Simulation summary

Within r2SCAN, Ru solute at the Σ13 (510)/[001] symmetrical tilt grain boundary of fcc Cu (replacing Cu at the most compressed boundary site, coverage of one solute atom per 0.98 nm²) (remark: this method missed its lab check) is found to have a segregation energy from a substitutional site in bulk Cu (negative if bound) of 0.59 eV.